DFT-r2SCAN run on AuAg2CuIn in R3m, at 6 GPa finished: theoretical bandgap energy = 0.0 eV